Within vdW-DF2, the (110) surface of B2 NiMn (Pm-3m) (10.1 Å film) is found to have a WF of 4.42 eV.